Calculated properties

Task: estimate the HISS result for an O vacancy in the interfacial region between Al2O3 and the As-terminated In0.5Ga0.5As(001) substrate (5.2 Å from the upper As-terminated (001) face of In0.5Ga0.5As, interface 1, into amorphous Al2O3, 3 Al bonded) (remark: one site in one model; one charge is only metastable; the glass itself may hold the carrier; not converged with the cell's size; a lower structure may be missing; the same calculation in HSE06 missed its lab check).
Answer: E_t − E_v (+2/+1), In0.5Ga0.5As 1.17 eV and E_t − E_v (+2/0), In0.5Ga0.5As 1.10 eV